Computed values

r2SCAN+rVV10 predicts that Cs₃TlO₂ (Pmmn) has a ⟨q_Bader⟩(Cs) of 0.76 e, a ⟨q_Bader⟩(Tl) of 0.34 e and a ⟨q_Bader⟩(O) of -1.31 e.
r2SCAN predicts that Ti₅NiSb₂ (I4/mcm) has a ⟨q_Bader⟩(Ti) of 1.04 e, a ⟨q_Bader⟩(Ni) of -1.66 e and a ⟨q_Bader⟩(Sb) of -1.76 e.
r2SCAN gives RaHgF₅ (Immm) a ⟨q_Bader⟩(Ra) of 1.82 e, a ⟨q_Bader⟩(Hg) of 1.61 e and a ⟨q_Bader⟩(F) of -0.69 e.
r2SCAN+rVV10 gives K2UAs2Se6 (P-1) a ⟨q_Bader⟩(K) of 0.81 e, a ⟨q_Bader⟩(U) of 1.99 e, a ⟨q_Bader⟩(As) of 0.66 e and a ⟨q_Bader⟩(Se) of -0.82 e.
r2SCAN gives HfZr₂FeCu₂Al₃ (Amm2) a ⟨q_Bader⟩(Hf) of 1.42 e, a ⟨q_Bader⟩(Zr) of 1.43 e, a ⟨q_Bader⟩(Fe) of -2.89 e, a ⟨q_Bader⟩(Cu) of -2.16 e and a ⟨q_Bader⟩(Al) of 0.98 e.
r2SCAN+rVV10 predicts that Pr(NH2SO3)3·2H2O (P-1) has a ⟨q_Bader⟩(Pr) of 2.43 e, a ⟨q_Bader⟩(N) of -1.38 e, a ⟨q_Bader⟩(H) of 0.54 e, a ⟨q_Bader⟩(S) of 3.91 e and a ⟨q_Bader⟩(O) of -1.40 e.
r2SCAN+rVV10 gives CuNi₂Te₃ (P2₁/m) a ⟨q_Bader⟩(Cu) of 0.17 e, a ⟨q_Bader⟩(Ni) of 0.06 e and a ⟨q_Bader⟩(Te) of -0.09 e.
r2SCAN predicts that Ca(AsF₃)(AsF₆)₂ (P2₁2₁2₁) has a ⟨q_Bader⟩(Ca) of 1.76 e, a ⟨q_Bader⟩(As) of 2.90 e and a ⟨q_Bader⟩(F) of -0.70 e.
r2SCAN+U predicts that Rb₄U₃PuO₁₂ (C2/m) has a ⟨q_Bader⟩(Rb) of 0.84 e, a ⟨q_Bader⟩(U) of 2.89 e, a ⟨q_Bader⟩(Pu) of 2.49 e and a ⟨q_Bader⟩(O) of -1.21 e.
r2SCAN predicts that Y₃Ir₄Sn₄ (Immm) has a ⟨q_Bader⟩(Y) of 1.77 e, a ⟨q_Bader⟩(Ir) of -1.34 e and a ⟨q_Bader⟩(Sn) of 0.01 e.
r2SCAN predicts that YF₃ (P3̄c1) has a ⟨q_Bader⟩(Y) of 2.44 e and a ⟨q_Bader⟩(F) of -0.81 e.
r2SCAN+U predicts that MnCrNbO6 (P42nm) has a ⟨q_Bader⟩(Mn) of 2.06 e, a ⟨q_Bader⟩(Cr) of 1.94 e, a ⟨q_Bader⟩(Nb) of 2.90 e and a ⟨q_Bader⟩(O) of -1.15 e.
r2SCAN+rVV10 gives C12H14I2N2Zn (C2/c) a ⟨q_Bader⟩(N) of -1.21 e, a ⟨q_Bader⟩(H) of 0.16 e, a ⟨q_Bader⟩(Zn) of 1.00 e, a ⟨q_Bader⟩(C) of 0.02 e and a ⟨q_Bader⟩(I) of -0.56 e.
r2SCAN+U gives Ni3Fe(PO4)4 (Pm) a ⟨q_Bader⟩(Ni) of 1.55 e, a ⟨q_Bader⟩(Fe) of 2.04 e, a ⟨q_Bader⟩(P) of 3.86 e and a ⟨q_Bader⟩(O) of -1.38 e.
r2SCAN gives Ir4Al8B (I41/acd) a ⟨q_Bader⟩(Ir) of -4.04 e, a ⟨q_Bader⟩(Al) of 2.02 e and a ⟨q_Bader⟩(B) of 0.02 e.
r2SCAN+rVV10 gives Rb₃Sc₃PaTe₈ (R3̄m) a ⟨q_Bader⟩(Rb) of 0.78 e, a ⟨q_Bader⟩(Sc) of 1.72 e, a ⟨q_Bader⟩(Pa) of 1.91 e and a ⟨q_Bader⟩(Te) of -1.18 e.
r2SCAN gives YSc₃Hf₂N₆ (C2/m) a ⟨q_Bader⟩(Y) of 1.85 e, a ⟨q_Bader⟩(Sc) of 1.81 e, a ⟨q_Bader⟩(Hf) of 2.21 e and a ⟨q_Bader⟩(N) of -1.95 e.
r2SCAN gives Ti₄Sb₂N (I4/mmm) a ⟨q_Bader⟩(Ti) of 1.26 e, a ⟨q_Bader⟩(Sb) of -1.55 e and a ⟨q_Bader⟩(N) of -1.94 e.
r2SCAN predicts that Mg₃Pd₂Zn₇ (R3̄m) has a ⟨q_Bader⟩(Mg) of 1.55 e, a ⟨q_Bader⟩(Pd) of -0.91 e and a ⟨q_Bader⟩(Zn) of -0.40 e.
r2SCAN gives SrPt₄ZnSb (R3̄) a ⟨q_Bader⟩(Sr) of 1.42 e, a ⟨q_Bader⟩(Pt) of -0.65 e, a ⟨q_Bader⟩(Zn) of 0.47 e and a ⟨q_Bader⟩(Sb) of 0.71 e.
r2SCAN+rVV10 gives KNaPb2Cl6 (R3) a ⟨q_Bader⟩(K) of 0.86 e, a ⟨q_Bader⟩(Na) of 0.89 e, a ⟨q_Bader⟩(Pb) of 1.34 e and a ⟨q_Bader⟩(Cl) of -0.74 e.
r2SCAN gives Pd₃Te₂Se₂ (C2/m) a ⟨q_Bader⟩(Pd) of 0.06 e, a ⟨q_Bader⟩(Te) of 0.21 e and a ⟨q_Bader⟩(Se) of -0.30 e.
r2SCAN gives NdPS (Pnma) a ⟨q_Bader⟩(Nd) of 1.87 e, a ⟨q_Bader⟩(P) of -0.56 e and a ⟨q_Bader⟩(S) of -1.30 e.
r2SCAN gives NaMg₄V₃O₁₂ (I4̄2d) a ⟨q_Bader⟩(Na) of 0.89 e, a ⟨q_Bader⟩(Mg) of 1.77 e, a ⟨q_Bader⟩(V) of 2.28 e and a ⟨q_Bader⟩(O) of -1.23 e.
r2SCAN+rVV10 gives Rb₄Ce₃PuSe₈ (R3̄m) a ⟨q_Bader⟩(Rb) of 0.79 e, a ⟨q_Bader⟩(Ce) of 1.82 e, a ⟨q_Bader⟩(Pu) of 1.76 e and a ⟨q_Bader⟩(Se) of -1.30 e.
r2SCAN+U gives Rb₂Cu₃PdF₁₂ (R3̄m) a ⟨q_Bader⟩(Rb) of 0.94 e, a ⟨q_Bader⟩(Cu) of 1.46 e, a ⟨q_Bader⟩(Pd) of 1.87 e and a ⟨q_Bader⟩(F) of -0.68 e.
r2SCAN predicts that Pd4CuSn (C2/m) has a ⟨q_Bader⟩(Pd) of -0.27 e, a ⟨q_Bader⟩(Cu) of 0.25 e and a ⟨q_Bader⟩(Sn) of 0.85 e.
r2SCAN+U predicts that NaNp₂F₈ (C2/m) has a ⟨q_Bader⟩(Na) of 0.92 e, a ⟨q_Bader⟩(Np) of 2.65 e and a ⟨q_Bader⟩(F) of -0.78 e.
r2SCAN predicts that ZrCoH₃ (Cmcm) has a ⟨q_Bader⟩(Zr) of 1.83 e, a ⟨q_Bader⟩(Co) of -0.21 e and a ⟨q_Bader⟩(H) of -0.54 e.
r2SCAN gives Ba₂Au₆GeSi (C2/m) a ⟨q_Bader⟩(Ba) of 1.40 e, a ⟨q_Bader⟩(Au) of -0.71 e, a ⟨q_Bader⟩(Ge) of 0.27 e and a ⟨q_Bader⟩(Si) of 1.20 e.
r2SCAN predicts that Ca₅Mg (P4/mmm) has a ⟨q_Bader⟩(Ca) of 0.39 e and a ⟨q_Bader⟩(Mg) of -1.94 e.
r2SCAN predicts that MgSbF6 (R-3) has a ⟨q_Bader⟩(Mg) of 1.80 e, a ⟨q_Bader⟩(Sb) of 2.84 e and a ⟨q_Bader⟩(F) of -0.77 e.